r²SCAN predicts that an O atom (bonded to 1 Ga and 2 Zn; 2.97 Å from the defect) at an O vacancy holding two H (charge 0; as two H on metals; the missing O was bonded to 2 In and 2 Zn; nearest metals In at 2.0 Å, Zn at 2.2 Å, In at 2.3 Å, Zn at 2.5 Å and Zn at 3.5 Å) in amorphous InGaZnO₄ with a low mass density of 5.53 g cm⁻³ (remark: not checked against measurements; a learned potential made the glass; with the core hole its sign may differ) has an O 1s binding energy shift in the initial-state approximation, relative to the O mean in the pristine film of 0.64 eV and an initial-state O 1s core-level binding energy shift relative to the same atom in the defect-free structure of -0.21 eV.